Calculations on a single Rh adatom at a B step (with a triangular microfacet) of Rh(111) with GGA-PBEsol yield a first-neighbour Rh distance at the step foot of 2.51 Å, a Bader partial charge at the base of the step of -0.02 e and a magnitude of the Hirshfeld-partitioned spin moment at the step foot of 0.00 μB.